Computed values

With PBEsol, we obtain for SnSi5 in Imm2 (on the lattice of GeSi5) a Hill shear modulus of 52.00 GPa and a VRH Young's modulus of 135.1 GPa.

With PET-OMat-S (machine-learned potential), we obtain for wurtzite CdSe in P6₃mc a Hill shear modulus of 15.83 GPa, a VRH Young's modulus of 42.53 GPa and a relative energy vs. the sphalerite-type polymorph of 0.14 meV per atom. When CdSe (P63mc) is measured, the shear modulus is 15.3 GPa and the Young's modulus is 42 GPa.

Calculations on elpasolite Cs₂LiLaI₆ with MACE-MPA-0+D3(BJ) (machine-learned potential) yield a Hill shear modulus of 8.04 GPa, a VRH Young's modulus of 20.82 GPa, an elastic stiffness coefficient c11 of 27.36 GPa, an elastic stiffness coefficient c12 of 11.68 GPa and an elastic stiffness coefficient c44 of 8.18 GPa.

Calculations on tetragonal BaSrZrSnO₆ in P4₂/mmc with MACE-MPA-0 (machine-learned potential) yield a Hill shear modulus of 83.71 GPa, a VRH Young's modulus of 209.8 GPa, a highest Gamma-point phonon wavenumber of the calculated cell of 751.2 cm⁻¹, a configurational energy (F4̄3m ordering taken as zero) of 18.36 meV per atom, a Hill-averaged Poisson ratio of 0.253 and a polycrystalline P-wave velocity of 6.493 km s⁻¹.

With SevenNet-0 (machine-learned potential), we obtain for rhombohedral Hf₂ZrNbO₈ in R3m a Hill shear modulus of 96.67 GPa, a VRH Young's modulus of 255.1 GPa, an elastic stiffness coefficient c11 of 354.6 GPa, an elastic stiffness coefficient c12 of 154.0 GPa, an elastic stiffness coefficient c13 of 193.3 GPa and an elastic stiffness coefficient c33 of 326.8 GPa.

With PET-OMat-S (machine-learned potential), we obtain for trigonal Ga₃AlN₂P₂ in P3m1 a Hill shear modulus of 58.92 GPa, a VRH Young's modulus of 148.9 GPa, an elastic stiffness coefficient c11 of 184.9 GPa, an elastic stiffness coefficient c12 of 62.39 GPa, an elastic stiffness coefficient c13 of 55.66 GPa and an elastic stiffness coefficient c33 of 232.3 GPa.

With MACE-MPA-0 (machine-learned potential), we obtain for Li2ZnSnS4 in I-4 a Hill shear modulus of 19.90 GPa, a VRH Young's modulus of 50.76 GPa, an elastic stiffness coefficient c11 of 53.52 GPa, an elastic stiffness coefficient c12 of 25.74 GPa, an elastic stiffness coefficient c13 of 32.29 GPa and an elastic stiffness coefficient c33 of 51.69 GPa.

With GFN1-xTB (tight binding), we obtain for 3C-Ag a Hill shear modulus of 22.04 GPa, a VRH Young's modulus of 62.07 GPa, an elastic stiffness coefficient c11 of 131.3 GPa, an elastic stiffness coefficient c12 of 103.7 GPa, an elastic stiffness coefficient c44 of 30.15 GPa and a Hill-averaged Poisson ratio of 0.408. Experiment gives it a shear modulus of 29 GPa (polycrystal, cast block, average over directions, torsion), a Young's modulus of 75.8 GPa (298 K), a C11 of 123 GPa, a C12 of 89.4 GPa (single crystal), a C44 of 44 GPa (fcc, single crystal) and a Poisson's ratio of 0.379 (298 K).

Calculations on orthorhombic ErScC₄ in Pmmm with PET-OMat-S (machine-learned potential) yield a Hill shear modulus of 91.88 GPa, a VRH Young's modulus of 233.9 GPa, a Hill-averaged Poisson ratio of 0.273, a polycrystalline P-wave velocity of 6.365 km s⁻¹, a S-wave velocity of the polycrystalline material of 3.559 km s⁻¹ and a θ_D^el of 548.8 K.

With PET-MAD-S 1.6 (machine-learned potential), we obtain for cubic NaMoC₃ in Pm3̄m (lattice fixed to that of NaMoO₃) a Hill shear modulus of 74.19 GPa, a VRH Young's modulus of 202.4 GPa, an elastic stiffness coefficient c11 of 696.7 GPa, an elastic stiffness coefficient c12 of 24.24 GPa, an elastic stiffness coefficient c44 of 6.18 GPa and a Hill-averaged Poisson ratio of 0.364.

Calculations on hexagonal TaNbVN₃ in P6̄ with PET-OMat-S (machine-learned potential) yield a Hill shear modulus of 140.7 GPa, a VRH Young's modulus of 360.8 GPa, an elastic stiffness coefficient c11 of 447.2 GPa, an elastic stiffness coefficient c12 of 215.5 GPa, an elastic stiffness coefficient c13 of 150.9 GPa and an elastic stiffness coefficient c33 of 562.8 GPa.

Calculations on tetragonal Ba₈Bi₄OH₂ in I4/mmm with MACE-MPA-0 (machine-learned potential) yield a Hill shear modulus of 17.12 GPa, a VRH Young's modulus of 42.52 GPa, an elastic stiffness coefficient c11 of 55.36 GPa, an elastic stiffness coefficient c12 of 17.39 GPa, an elastic stiffness coefficient c13 of 12.20 GPa and an elastic stiffness coefficient c33 of 53.01 GPa.

Calculations on rhombohedral In₅P₄As in R3m with PET-MAD-S 1.6 (machine-learned potential) yield a Hill shear modulus of 28.26 GPa, a VRH Young's modulus of 73.74 GPa, a Hill-averaged Poisson ratio of 0.305, an estimated Vickers hardness (empirical correlation) of 4.267 GPa, a polycrystalline P-wave velocity of 4.535 km s⁻¹ and a S-wave velocity of the polycrystalline material of 2.403 km s⁻¹.

Calculations on CdHgCa2S4 in P3m1 with MACE-MPA-0 (machine-learned potential) yield a Hill shear modulus of 7.32 GPa, a VRH Young's modulus of 20.71 GPa, an elastic stiffness coefficient c11 of 55.63 GPa, an elastic stiffness coefficient c12 of 35.35 GPa, an elastic stiffness coefficient c13 of 30.57 GPa and an elastic stiffness coefficient c33 of 57.57 GPa.

Calculations on monoclinic MgCdZn₂Se₄ in Cm with MACE-MPA-0 (machine-learned potential) yield a Hill shear modulus of 18.91 GPa and a VRH Young's modulus of 50.12 GPa.

With rigid-ion Morse (force field), we obtain for rhombohedral Mg₂ZrGeO₆ in R3 a Hill shear modulus of 76.68 GPa, a VRH Young's modulus of 198.8 GPa, an elastic stiffness coefficient c11 of 329.1 GPa, an elastic stiffness coefficient c12 of 135.6 GPa, an elastic stiffness coefficient c13 of 85.33 GPa and an elastic stiffness coefficient c33 of 232.2 GPa.